Calculated properties

Calculations on the band of the O-H stretch of OH bonded to Si (one mode per cell) at the reacting site after the step O-H* + HfCp2Cl2 → O-Hf(C5H5)2Cl* + HCl on α-cristobalite SiO2(101) slab bearing 4.9 single silanols (≡Si-OH) per square nanometer of surface (1.6 nm² cell) with r²SCAN+rVV10 (remark: not checked against measurements; the product may have lower forms) yield an IR band intensity per simulation cell (electric field along the surface normal) of 6.9 km/mol.